First-principles data

monoclinic intermetallic PdCu4Ag2In2 in C2/m, no. 12 | PBEsol | V/N 15 A^3/atom